Computed values

Task: estimate the DFT-PBE result for In$_{2}$SiGeO$_{7}$ [#8] (-1.6% [001] uniaxial strain).
Answer: electron band mass 0.30 m₀